K2Nd3Te2Se2S in R3m by r2SCAN+rVV10 -> contrast of the reflectance between polarisations at 633 nm 37 points
ordered Ge0.75Si0.25O2 in P3221 by r²SCAN -> lattice thermal conductivity along a at 300 K by the Boltzmann equation in r2SCAN 3.49 W/(m K), lattice thermal conductivity along b at 300 K by the Boltzmann equation in r2SCAN 3.49 W/(m K), lattice thermal conductivity along c at 300 K by the Boltzmann equation in r2SCAN 8.57 W/(m K), free path beyond which half of the heat is carried at 300 K by the Boltzmann equation in r2SCAN 54.7 nm, mean lattice thermal conductivity with one isotope of each element at 300 K by the Boltzmann equation in r2SCAN 5.27 W/(m K), share of the heat-carrying phonons' scattering that is by four-phonon collisions at 300 K by the Boltzmann equation in r2SCAN 25.1 %
Lu3HfN4 in Pm-3m by r²SCAN -> shear modulus 170 GPa, Young's modulus 403 GPa
ZnSiSb2 in I-42d, temperature: 300 by Boltzmann equation in r2SCAN -> mean lattice thermal conductivity at 300 K by the Boltzmann equation in r2SCAN 20.53 W/(m K), lattice thermal conductivity in its worst direction at 300 K by the Boltzmann equation in r2SCAN 19.82 W/(m K), ratio of the best direction's lattice thermal conductivity to the worst's at 300 K by the Boltzmann equation in r2SCAN 1.05, mean width of the phonons, as a share of their frequency, at 300 K by the Boltzmann equation in r2SCAN 0.53 %, share of the lattice thermal conductivity that is tunnelling between modes at 300 K by the Boltzmann equation in r2SCAN 0.64 %
LiGa2AsTe2 in I-4m2, bands: hse06, direction: fastest, kelvin: 300, field: 100, length: 50, height: 0.5 by ensemble Monte Carlo (on r2SCAN's valleys corrected by HSE06, with an input set by hand) (remark: with an input chosen by hand) -> mean velocity of electrons over their first 50 nm at 100 kV/cm 3.65 10⁷ cm/s, electron mobility along the field by Monte Carlo 1400 cm²/(V s)
Ta2Ni4Ir in C2/m by r2SCAN, with independent particles -> film's extinction coefficient k at 365 nm 3.69, film's refractive index n at 365 nm 3.33
ordered Cs0.5Na0.5Fe2As2 in P4/mmm by r2SCAN, for the best-conducting or the mean polarisation (remark: above a zero of ε1 at 0.75 eV that is too damped to count) -> energy of the lowest plasmon for the best-conducting or the mean polarisation 11.93 eV
YNbN2 in P63/mmc, temperature: 300 by r²SCAN -> share of the heat-carrying phonons' scattering that is by four-phonon collisions at 300 K by the Boltzmann equation in r2SCAN 9.2 %, free path beyond which half of the heat is carried at 300 K by the Boltzmann equation in r2SCAN 147.8 nm
YSiH in Cmcm, spin-orbit: if heavy by r²SCAN -> phonon-limited resistivity at 300 K along the best direction in r2SCAN, with any correction for spin-orbit coupling 11.34 μΩ cm, ratio of the highest to the lowest resistivity by direction in r2SCAN, with any correction for spin-orbit coupling 2.57, phonon-limited resistivity at 77 K by Ziman's formula in r2SCAN, with any correction for spin-orbit coupling 2.18 μΩ cm, rise of the phonon-limited resistivity with temperature at 300 K in r2SCAN, with any correction for spin-orbit coupling 0.435 % per K, Drude lifetime of the electrons at 300 K 22.4 fs, plasma energy in r2SCAN 3.48 eV
CaLa4N4 in I4/m by r²SCAN -> shear modulus 49 GPa, Young's modulus 123 GPa
ordered Sn0.25Ge0.25Si0.5 in I-42d by DD-RSH-CAM with spin-orbit coupling -> calculated excess of the least direct gap over the band gap by DD-RSH-CAM 0.15 eV
AgHg2AlTe4 in I-42m, start: r²SCAN, carriers: electrons by G₀W₀@r2SCAN, with spin-orbit coupling where it matters, averaged at 300 K, over all directions -> mean electron mass by G0W0 0.07 mₑ
ZrNbReSiO10 in P42 by r²SCAN -> density 5.02 g/cm³, energy above competing phases 191 meV/atom, cohesive energy 6.29 eV/atom
CaTaNbO6 in Pna21 by r²SCAN -> shear modulus 81 GPa, Young's modulus 203 GPa
ScNb4Te4(110) in I4/m by r2SCAN+rVV10 -> work function 4.08 eV
WSeS in P31m by r2SCAN+rVV10 -> density 8.06 g/cm³, energy above competing phases 171 meV/atom, cohesive energy 5.32 eV/atom
CsCuO in I41/amd by r²SCAN -> energy of formation -0.96 eV per atom
PtTe in R-3m by r²SCAN -> ratio of the second-greatest to the greatest of the three principal plasma energies 1, share of sunlight that a flat surface absorbs 37 %, transmittance of daylight through a film 10 nm thick 23 %, plasmonic quality −ε1/ε2 at 633 nm 0.15, reflectance at 633 nm 60 %, contrast of the reflectance between polarisations at 633 nm 6 points
CuAgAsP3 in P21/c by HSE -> calculated least direct gap 1.12 eV
Cs2GaO2 in Ibam by r²SCAN (remark: the magnetic order is undecided) -> largest atomic moment 0.01 μB, magnetisation 0.01 T, size of the spin polarisation at Fermi level 1 %
kesterite-type Cu2ZnSiTe4, temperature: 600, bands: hse06, carriers: holes, doping: 19 by AMSET without the carriers' screening of phonons (r2SCAN's bands fitted to HSE06's, with spin-orbit coupling) -> Seebeck coefficient with 10¹⁹ holes per cm³ at 600 K by AMSET 362 μV/K, peak power factor with holes at 600 K by AMSET 30.9 μW/(cm K²), peak power factor with holes at 600 K by AMSET along the best axis 31.2 μW/(cm K²), ratio of the best axis's peak power factor with holes at 600 K by AMSET to the worst axis's at that doping 1.0, peak figure of merit with holes at 600 K for an assumed lattice 1.01
Y2MnCo3 in R-3m, (01-12) surface by r²SCAN -> work function 3.21 eV
MgAs2O6 in P-31m by HSE -> calculated band gap 5.46 eV
Ca2V2O7 (calcium pyrovanadate) in C2/m, temperature: 300 by Boltzmann equation in the hybrid HSE06 -> mean lattice thermal conductivity in HSE06 at 300 K 3.83 W/(m K), lattice thermal conductivity in its worst direction at 300 K by the Boltzmann equation in HSE06 3.35 W/(m K), ratio of the best direction's lattice thermal conductivity to the worst's at 300 K by the Boltzmann equation in HSE06 1.32, mean width of the phonons, as a share of their frequency, at 300 K by the Boltzmann equation in HSE06 3.34 %, share of the lattice thermal conductivity that is tunnelling between modes at 300 K by the Boltzmann equation in HSE06 10.62 %